Calculated properties

When neutral antisite tellurium on the cadmium sublattice (Te$_{\mathrm{Cd}}$) (site 2 of 6) in Cd$_6$S$_2$SeTe$_3$ (P3m1) (36-atom supercell, referenced to the pure elements) is calculated with DFT-PBEsol, the E$_{form}$ is 2.56 eV. When a neutral tantalum vacancy defect (Vac$_{\mathrm{Ta}}$) (next to 5 Se and 1 Te) in ordered TaMoSe$_{2.5}$Te$_{1.5}$ (P1) (24-atom supercell, referenced to the pure elements) is calculated with MACE-MPA-0 (machine-learned potential) (remark: doubtful: it includes the strain energy of another functional's geometry), the E$_{form}$ is 3.00 eV. When a neutral P-on-S antisite in Y8As3PS3 (R-3m) (30-atom cell, from the pure elements) is calculated with PET-OMat-S (machine-learned potential), the E$_{form}$ is 0.72 eV. We ran hybrid DFT (HSE06) on neutral interstitial platinum (Pt$_{\mathrm{i}}$) in Sr-Pt-Ag compound Sr$_4$PtAg (P4/mmm) (24-atom supercell, referenced to the pure elements) (remark: doubtful: it includes the strain energy of another functional's geometry) and found that its E$_{form}$ is -2.12 eV. We ran r2SCAN+SOC on a neutral aluminum vacancy defect (Vac$_{\mathrm{Al}}$) (site 4 of 4) in ordered AlAs$_{0.25}$Sb$_{0.75}$ (P3m1) (72-atom supercell, referenced to the pure elements) (remark: doubtful: it includes the strain energy of another functional's geometry) and found that its E$_{form}$ is 2.51 eV. When neutral antisite aluminum on the boron sublattice (Al$_{\mathrm{B}}$) (site 2 of 2) in johachidolite (CaAlB$_3$O$_7$) (48-atom supercell, referenced to the pure elements) is calculated with DFT (r2SCAN), the E$_{form}$ is 0.25 eV. We ran DFT-PBEsol on a Sc_La× center in LaScCu₄ (No. 191) (24-atom cell, from the pure elements) and found that its E$_{form}$ is 0.55 eV. We ran rMS-RPBEl on a neutral Mo-on-W antisite in NbW2Mo5 (I4/mmm) (32-atom cell, from the pure elements) (remark: doubtful: it includes the strain energy of another functional's geometry) and found that its E$_{form}$ is 0.05 eV. When a neutral F interstitial in AgTeF6 (Fm-3m) (32-atom cell, from the pure elements) is calculated with DFT-PBEsol, the E$_{form}$ is 0.55 eV. We ran DFT-PBEsol on neutral antisite silicon on the germanium sublattice (Si$_{\mathrm{Ge}}$) in La$_6$SiGe$_2$Se$_3$ (C2/m) (36-atom supercell, referenced to the pure elements) and found that its E$_{form}$ is 0.45 eV. When neutral interstitial indium (In$_{\mathrm{i}}$) in Zr-Ru-In compound Zr$_6$RuIn (R$\bar{3}$) (32-atom supercell, referenced to the pure elements) is calculated with rMS-RPBEl (remark: doubtful: it includes the strain energy of another functional's geometry), the E$_{form}$ is 1.23 eV. We ran PET-OMat-S+D3(BJ) (machine-learned potential) on a neutral cadmium vacancy defect (Vac$_{\mathrm{Cd}}$) in K-Cd-Sn compound K$_2$CdSn (Cmcm) (32-atom supercell, referenced to the pure elements) and found that its E$_{form}$ is 1.16 eV. When neutral antisite phosphorus on the gallium sublattice (P$_{\mathrm{Ga}}$) (site 1 of 4) in indium gallium phosphide In$_3$Ga$_4$P$_7$ (R3m) (42-atom supercell, referenced to the pure elements) is calculated with DFT (r2SCAN), the E$_{form}$ is 2.98 eV. When neutral interstitial lutetium (Lu$_{\mathrm{i}}$) in Lu$_2$O$_2$Se (P6$_3$/mmc) (30-atom supercell, referenced to the pure elements) is calculated with DFT (r2SCAN) (remark: doubtful), the E$_{form}$ is 5.39 eV. When a neutral Cu vacancy in Y2ScNiCu2Al3 (Amm2) (36-atom cell, from the pure elements) is calculated with r2SCAN+rVV10+SOC (remark: doubtful: it includes the strain energy of another functional's geometry), the E$_{form}$ is 1.01 eV. We ran PET-MAD-S 1.6 (machine-learned potential) on a neutral phosphorus vacancy defect (Vac$_{\mathrm{P}}$) in mercury phosphide HgP$_2$ (P$\bar{3}$m1) (27-atom cell, P-rich growth conditions) (remark: doubtful: it includes the strain energy of another functional's geometry) and found that its E$_{form}$ is 1.94 eV.